Formula	Space group	Case	Method	Remark	Result
orthorhombic TaNb$_{2}$CN$_{2}$(010) slab	Immm	8.8 Å slab	vdW-DF-cx	doubtful: it includes the strain energy of another functional's geometry	E$_{surf}$ 1.7 J m-2
hexagonal HfMoN$_{2}$(11-20) slab	P-6m2	5.4 Å slab	GGA-PBE	-	workfunction 3.4 eV
rhombohedral GeCrTe$_{3}$	R-3	2D sheet, thickness of 2 layers	r2SCAN+rVV10	-	hole effective mass (harmonic mean over directions) 0.237 m0; maximum site-projected spin moment 3.315 μB
monoclinic ordered Co$_{2}$Hf$_{0.5}$Zr$_{0.5}$Si$_{2}$(010) slab	C2/m	3.7 Å slab	WC	-	density of states N(E) averaged over approximately E$_{F}$ ± 0.2 eV 0.941 states/eV per atom
monoclinic In$_{6}$SbAs$_{4}$P	Cm	neutral interstitial Sb, pure-element reservoirs, 36-atom supercell	SevenNet-l3i5 (machine-learned potential)	-	energy of formation 2.1 eV
orthorhombic ordered W$_{0.5}$Mo$_{0.5}$N	Pmm2	neutral vacancy on the W sublattice, 32-atom host supercell	GGA-PBE	-	density of states N(E) averaged over approximately E$_{F}$ ± 0.4 eV 0.462 states/eV per atom
trigonal ordered ZnSe$_{0.5}$S$_{0.5}$(11-20) slab	P3m1	5.8 Å slab	r²SCAN	-	E$_{surf}$ 0.4 J m-2
triclinic ordered Si$_{0.25}$Ge$_{0.75}$O$_{2}$	P1	-	GGA-PBEsol	-	calculated VBM–CBM gap 4.0 eV
trigonal Pb$_{3}$STe$_{2}$(10-10) slab	P-3m1	7.8 Å slab	HSE03	-	VBM depth below vacuum 4.9 eV
monoclinic ordered Ta$_{0.5}$Nb$_{0.5}$N	Pm	-	LDA	-	density of states N(E) averaged over approximately E$_{F}$ ± 0.4 eV 0.134 states/eV per atom
ordered Sn$_{0.5}$Ge$_{0.5}$Sb$_{2}$Se$_{4}$	-	As replacing Se (site 4 of 8) in a sheet, 12.5% As doping	GGA-PBE	doubtful	workfunction 5.3 eV
orthorhombic La$_{2}$Ti$_{2}$O$_{7}$	Cmc2$_{1}$	N replacing O (site 2 of 7), 7.14% N doping	r²SCAN	-	net spin magnetic moment per cell 1 μB; maximum site-projected spin moment 0.586 μB
Ru	Fm-3m	(001) surface, 5.6 Å film	PBE+SOC	-	density of states N(E) averaged over approximately E$_{F}$ ± 0.2 eV 1.632 states/eV per atom
monoclinic Al$_{12}$P$_{9}$Sb$_{2}$As	Cm	neutral antisite P on the Al sublattice (site 8 of 8), 24-atom host supercell	WC	-	calculated E$_{LUMO}$ − E$_{HOMO}$ 0.059 eV
trigonal Co$_{3}$V$_{2}$Si$_{4}$	P-3m1	neutral interstitial Si, 36-atom host supercell	GGA-PBEsol	-	density of states N(E) averaged over approximately E$_{F}$ ± 0.4 eV 0.492 states/eV per atom
CsCl-type TaW	-	-	GGA-PBE	-	length of lattice vector a 3.243 Å; calculated density 17.76 g/cc; mean distance to the closest neighbouring atom 2.809 Å; minimum nearest-neighbour distance 2.809 Å